Simulation summary

Calculations on Sr3Al2O6 in I4/mmm with DFT-r2SCAN yield a static dielectric constant of 12.3.
Calculations on MnCaTeO6 in P312, trigonal with r²SCAN+U and HSE06 yield a static dielectric constant of 10.4.
With r²SCAN and r²SCAN+rVV10, we obtain for Bi3B5O12 in Pnma, orthorhombic a static dielectric constant of 13.7.
Calculations on HfGeSe3 in Pnma, orthorhombic with r²SCAN and r²SCAN+rVV10 yield a static dielectric constant of 17.5.
With DFT-r2SCAN, we obtain for BaWTeO5F2 in P21/c a static dielectric constant of 17.0.
Calculations on CrZnSF5 in P1, triclinic with r²SCAN+U and HSE06 yield a static dielectric constant of 5.2.
Calculations on Ba3CaSb2O9 in C2/c with DFT-r2SCAN yield a static dielectric constant of 19.2.
With DFT-r2SCAN, we obtain for BaMgCr2O8 in P-3m1 a static dielectric constant of 8.8.